Simulation summary

Compound  Space group  System  Theory  Remark  Result
WSTe  -  2D sheet, parallel-stacked bilayer, S on top of Te  r²SCAN  -  computed bandgap energy 0.00 eV
Co2PdMoGe2  P4mm  -  PET-OMat-S (machine-learned potential)  -  C44 46.24 GPa; Γ-point frequency of the computational cell's topmost phonon branch 294.4 1/cm; Poisson's ratio (Hill) 0.350; longitudinal acoustic velocity (polycrystalline average) 5.183 km/s; polycrystalline transverse sound velocity 2.487 km/s; Debye temperature derived from elastic moduli 346.7 K
AlB2-type tungsten diboride  -  -  PET-MAD-S 1.6 (machine-learned potential)  -  enthalpy of formation -0.07 eV atom⁻¹
SnCr3  P6_3/mmc  -  r²SCAN  -  atomic volume 14.1 Å³ per atom
Pd3Pt2Co2Fe  I4mm  1:1 superlattice  PBEsol+SOC  -  computed bandgap energy 0.00 eV
ordered Sn0.5Ge0.5Se2  I-4  1:1 superlattice  MACE-MPA-0+D3(BJ) (machine-learned potential)  -  atomic volume 28.0 Å³ per atom
LaTa2Sn2  I4/mmm  -  SevenNet-l3i5 (machine-learned potential)  -  atomic volume 24.1 Å³ per atom
Ba2CPNI2  Cm  -  PET-OMat-S (machine-learned potential)  -  Debye temperature derived from elastic moduli 126.9 K
PNBr2  Cmc2_1  -  DD-r2SCANH  -  computed bandgap energy 6.40 eV
ordered MgS0.5Se0.25Te0.25  P-4m2  -  r²SCAN  -  enthalpy of formation -1.42 eV atom⁻¹
AuTi2  I4/mmm  -  HSE06  -  enthalpy of formation -0.36 eV atom⁻¹
Ag4PtAu  P-3m1  3 + 3 superlattice  EAM (force field)  -  atomic volume 16.3 Å³ per atom
ordered AgBr0.5I0.5  -  2D sheet, two monolayers stacked with a 180° twist, iodine above bromine  rev-vdW-DF2  doubtful  CBM depth below vacuum 5.10 eV
LaPtGe2  Cmcm  -  AM05  -  average DOS within approximately ±0.4 eV of the Fermi level 0.384 states/eV per atom
ordered CsSn0.5Ge0.5ClBr2  Cm  1:1 superlattice  r²SCAN  doubtful: it includes the strain energy of another functional's geometry  enthalpy of formation -1.47 eV atom⁻¹
GeSb2Se4  -  2D sheet, two stacked monolayers, same orientation, selenium above deeper-lying selenium  rev-vdW-DF2  doubtful: the k-mesh, or the interpolation on it, may be too coarse  WF 5.77 eV